## Bi2SeTe2, sheet, +2% uniaxial strain in its plane, at right angles to a shortest lattice vector
HSE06@PBE results
remark: doubtful
EA: 4.83 eV

## ZrHf3Si4 (space group Pm)
PET-MAD-S 1.6 (machine-learned potential) results
B0: 137 GPa